Simulation summary

* ordered CdSnSb₀.₅As₁.₅ in C2: r²SCAN+rVV10 shear elastic modulus 23.6 GPa, E 61.9 GPa, Poisson's coefficient ν 0.31, density 5.69 g cm⁻³, bulk modulus −V(∂P/∂V) 53.9 GPa, universal anisotropy index (5G_V/GR + KV/KR − 6) 0.74
* C26H30N12O8 in P-1: r²SCAN+rVV10 shifted to the HSE06 gap n∞ 1.72, electronic part of the relative permittivity (εel) 2.97, 589 nm refractive index 1.76, optical birefringence (λ → ∞) 0.379, double refraction for 589 nm light 0.416, reciprocal dispersive power 28
* Rh₂TaTi₃ in P4/mmm: r2SCAN meta-GGA volume 15.6 Å³ per atom
* Cs6VCl8 in Fm-3m: r²SCAN+U+rVV10 volume 40.8 Å³ per atom
* Br₂Cl₄HfK₂ in C2/m: r²SCAN+rVV10 electron density-of-states effective mass 6.9 m_e, conduction-band effective DOS at room temperature 4.6e+20 cm⁻³, spacing of the two lowest CBs 0.00 eV, hole effective mass mh* 3.7 m_e, m*_DOS,h 9.9 m_e, Nv at room temperature 7.8e+20 cm⁻³
* GaLi₄S₈Sc₃ in R3̄m: r2SCAN meta-GGA formation enthalpy -1.75 eV atom⁻¹
* CaCu₄Sc₂Si₄ in Immm: r2SCAN meta-GGA abs(CQ) for Sc 11.3 MHz, highest nuclear quadrupole resonance frequency of scandium 2.41 MHz, principal EFG component Vzz at the Cu site -1.51 ×10²¹ V/m², EFG asymmetry (Cu) 0.67, abs(CQ) for Cu 8.04 MHz, highest nuclear quadrupole resonance frequency of copper 4.31 MHz
* Ag₃AlCa₂Ga₄ in P4̄m2: r2SCAN meta-GGA color coordinate L* 78, a* value 5, CIE 1976 b* coordinate 6, C* value in CIELAB color space 8
* FeNbO₄ in Pnc2: r²SCAN+U elastic modulus c11 325 GPa, elastic modulus c12 154 GPa, elastic modulus c13 110 GPa, elastic modulus c22 307 GPa, elastic modulus c23 157 GPa, elastic modulus c33 266 GPa
* Zn₄Zr in Imma: r2SCAN meta-GGA volume 15.9 Å³ per atom
* CoCuMnO₄ in P4₁22: r²SCAN+U opposite-spin valence band edge below the VBM 0.28 eV, conduction band edge splitting ΔEc between spin channels 0.89 eV
* Cu₂SnSr₂ in Immm: r2SCAN meta-GGA ρλ along the worst axis 41.5 ×10⁻¹⁶ Ω m²
* NiTi₂Zn₃ in P6/mmm: r2SCAN meta-GGA free-carrier plasma frequency 3.16 eV, rms Fermi velocity ⟨v_F²⟩^(1/2) 3.03 ×10⁵ m/s, ρ·λ 15.9 ×10⁻¹⁶ Ω m², lowest Drude plasma frequency 2.44 eV, maximum Drude plasma frequency 4.24 eV, ρλ along the most favorable axis 9.27 ×10⁻¹⁶ Ω m²
* Ca₂Ge₅Ir₃ in Ibam: r2SCAN meta-GGA ⟨ε2^inter⟩ (800–2500 nm) 27
* BaF₆GaIn in P3m1: r2SCAN meta-GGA K/μ 2.34, P-wave velocity VP 3.68 km s⁻¹, transverse speed of sound 1.92 km s⁻¹, average sound speed v_avg 2.15 km s⁻¹, characteristic Debye temperature Θ 260 K, κ_min 0.69 W m⁻¹ K⁻¹
* Mo₄Nb₂W₃ in P3̄m1: r2SCAN meta-GGA first-neighbor distance r(Mo–Mo) 2.71 Å, minimum W–Mo interatomic distance 2.74 Å, minimum Nb–Mo interatomic distance 2.75 Å
* Au₃Ba₂CuSb₄ in P4̄m2: r²SCAN+rVV10 R at λ = 450 nm 49 %, R at λ = 550 nm 46 %, R at λ = 633 nm 45 %, R at λ = 650 nm 44 %
* AsBiKRbZn₂ in P3m1: HSE06 hybrid DFT theoretical band gap with SOC 0.00 eV
* Ni₄PdSe₈ in C2/m: r2SCAN meta-GGA σ_abs/V for a small spherical nanoparticle in water at λ = 400–700 nm 24 μm²/μm³, σ_abs/V for a small spherical nanoparticle in water at λ = 700–1350 nm 5.0 μm²/μm³
* NiCr2Te6 in P-31m: HSE06 hybrid DFT theoretical band gap 0.00 eV
* Ca₃Cr₂Li₄N₆ in C2/m: r2SCAN meta-GGA theoretical band gap 0.00 eV
* BaInZn in P6₃/mmc: r2SCAN meta-GGA hyperbolic window width 0.00 eV, ⟨ε2^inter⟩ (800–2500 nm) 39
* AuGe₂In₃La₃ in P6̄2m: r2SCAN meta-GGA volume 25.5 Å³ per atom
* La₃PS₆ in Cmc2₁: r²SCAN+rVV10 energy above the hull (EAH) 111 meV atom⁻¹, cohesive energy of the solid 5.36 eV atom⁻¹, density 3.95 g cm⁻³
* C₁₀H₁₆O₄ in P1̄: r²SCAN+rVV10 shear elastic modulus 7.8 GPa, E 20.1 GPa, Poisson's coefficient ν 0.29, density 1.50 g cm⁻³, bulk modulus −V(∂P/∂V) 14.6 GPa, universal anisotropy index (5G_V/GR + KV/KR − 6) 0.82
* Cu₃FeTe₄Tl₂ in C222: r²SCAN+rVV10 mh* (∥ a) 0.61 m_e, c-axis hole mass mh,c 0.85 m_e, hole effective mass along b 1.1 m_e
* GeLa₅Ni₂ in I4/mcm: r2SCAN meta-GGA number of 5d electrons per lanthanum atom in filled states 2.3, barycentre of the filled part of the La 5d band referenced to the Fermi energy -1.65 eV, number of 4f electrons per lanthanum atom in filled states 0.2, barycentre of the filled part of the La 4f band referenced to the Fermi energy -1.31 eV, number of 3d electrons per nickel atom in filled states 8.8, barycentre of the filled part of the Ni 3d band referenced to the Fermi energy -1.98 eV
* GdAl22O34 in P-1: r2SCAN meta-GGA number of 2p electrons per oxygen atom in filled states 5.2, normalized first moment of the occupied O 2p projected density of states about the VBM -7.34 eV
* GaBr in C2/m: r²SCAN+rVV10 average Bader volume of Ga 21.6 Å³, average Bader volume of Br 39.4 Å³
* Ga₉Pt₂Tb₃ in Immm: r2SCAN meta-GGA density of states at the Fermi level with spin-orbit coupling 0.28 per eV per atom
* Mo₄Nb₅Pd in P4/mmm: r2SCAN meta-GGA hyperbolic window width 0.00 eV, ⟨ε2^inter⟩ (800–2500 nm) 64
* Rh₂TaZn in Fm3̄m: r2SCAN meta-GGA average Bader charge of Ta 1.51 e, average Bader charge of Rh -0.91 e, average Bader charge of Zn 0.31 e